DFT results

When an O atom (bonded to 1 Ga and 3 Zn; 3.43 Å from the defect) at an O vacancy (charge 0; the missing O was bonded to 1 In, 1 Ga and 2 Zn; nearest metals Ga at 1.7 Å, Zn at 1.7 Å, In at 1.8 Å, Zn at 2.3 Å and In at 3.4 Å) in amorphous In-Ga-Zn oxide (In:Ga:Zn = 1:1:2) is calculated with r2SCAN (remark: such values missed their lab check; a learned potential made the glass; the sign means little, as η is near 1), the quadrupole coupling C_Q of ¹⁷O is -1.56 MHz and the field-gradient asymmetry η is 0.99.
When an O atom (bonded to 2 In and 1 Ga; 3.45 Å from the defect) at an O vacancy (charge 0; the missing O was bonded to 4 In; nearest metals In at 1.7 Å, In at 1.9 Å, In at 2.4 Å, In at 2.7 Å and In at 3.6 Å) in amorphous phase of In-Ga-Zn-O with 2:1:1 cation stoichiometry is calculated with HSE06 on r2SCAN geometries (remark: such values missed their lab check; a learned potential made the glass), the quadrupole coupling C_Q of ¹⁷O is 4.93 MHz.
When an O atom (bonded to 2 In and 1 Zn; to 2 In and 1 Ga without the defect; 2.59 Å from the defect) at an O vacancy holding one H (charge -1; as H on metal; the missing O was bonded to 2 In and 1 Ga; nearest metals Zn at 1.7 Å, In at 2.0 Å, In at 2.5 Å, Zn at 3.0 Å and Ga at 3.5 Å) in amorphous InGaZnO4 (cooled at 270 K/ps) is calculated with r2SCAN (remark: such values missed their lab check; a learned potential made the glass; it may ionize in a larger cell; metals trap two of the electrons, and in HSE06 such forms are almost never as stable as charge +1; the sign means little, as η is near 1), the quadrupole coupling C_Q of ¹⁷O is -2.26 MHz and the field-gradient asymmetry η is 0.93.
When an O atom (bonded to 4 In; 2.91 Å from the defect) at an O vacancy holding two H (charge +2; as one H on metal and a hydroxyl; the missing O was bonded to 2 In and 2 Ga; nearest metals Ga at 2.0 Å, In at 2.2 Å, Ga at 2.2 Å, In at 2.7 Å and Ga at 3.4 Å) in amorphous In-Ga oxide (In:Ga = 3:1) is calculated with LAK on r2SCAN geometries (remark: such values missed their lab check; a learned potential made the glass), the quadrupole coupling C_Q of ¹⁷O is 1.13 MHz.
We ran LAK on r2SCAN geometries on an O atom (bonded to 1 In and 3 Zn; 3.82 Å from the defect) at an O vacancy holding one H (charge +1; as H on metal; the missing O was bonded to 4 In; nearest metals In at 1.9 Å, In at 2.3 Å, In at 2.3 Å, In at 2.4 Å and In at 3.8 Å) in amorphous In-Ga-Zn oxide (In:Ga:Zn = 5:1:6) (remark: such values missed their lab check; a learned potential made the glass) and found that its quadrupole coupling C_Q of ¹⁷O is -2.10 MHz.
When an O atom (bonded to 2 In and 1 Zn; 3.60 Å from the defect) at an O vacancy (charge 0; the missing O was bonded to 3 In; nearest metals In at 1.8 Å, In at 1.9 Å, In at 2.7 Å, Zn at 3.0 Å and Zn at 3.3 Å) in In-Zn-O in the amorphous phase (In:Zn at. ratio 1:1) is calculated with HSE06 on r2SCAN geometries (remark: such values missed their lab check; a learned potential made the glass), the quadrupole coupling C_Q of ¹⁷O is 4.60 MHz.
We ran r2SCAN with semicore states on an O atom (bonded to 3 In and 1 Zn at 2.13 to 2.25 Å) in amorphous phase of In-Ga-Zn-O with 2:2:1 cation stoichiometry (defect-free, quenched sample 5) (remark: such values missed their lab check; a learned potential made the glass) and found that its quadrupole coupling C_Q of ¹⁷O is 2.80 MHz.
When an O atom (bonded to 2 In and 1 Ga; 3.54 Å from the defect) at an O vacancy (charge 0; the missing O was bonded to 1 In and 2 Ga; nearest metals Ga at 2.0 Å, In at 2.1 Å, Ga at 2.3 Å, In at 2.4 Å and In at 3.2 Å) in In-Ga-O in the amorphous phase (In:Ga at. ratio 2:1) is calculated with LAK on r2SCAN geometries (remark: such values missed their lab check; a learned potential made the glass), the quadrupole coupling C_Q of ¹⁷O is 4.79 MHz.